Computed values

TiPdGe (space group P-62m, #189); DFT (LDA); energy of formation: -0.8 eV/atom
CuAlSn2O6 (space group R3, #146); DFT (r2SCAN); energy of formation: -1.8 eV/atom
Mg4Zn3O7 (space group I4/mmm, #139); DFT-PBEsol; energy of formation: -2.2 eV/atom
Sn2SeS3 (space group R-3m, #166); mBEEF; energy of formation: -0.4 eV/atom